Computed values

- monoclinic HfO$_{2}$($\bar{1}$11) hydroxylated to 2.3 bridged and 2.3 terminal OH groups/nm², surface Hf atom (bonded to 6 O, and to C of the adsorbate; 1.5 Å below the adsorbate-free surface's top heavy atom; one of 2 alike) beside intact adsorbed MgCp2, adsorbate coverage of 0.76 per nm²: HSE06 ΔSCF on r2SCAN+rVV10 geometries (remark: its lab check passed, but had no case like this; partly dissociated, with a bond stretched by over 18%; its calibration, in a metal, may not carry over; less sure for a transition metal in a compound) Hf 4f7/2 core-level binding energy (CLBE, from the surface's pre-adsorption vacuum level, aligned to one measured peak) 21.32 eV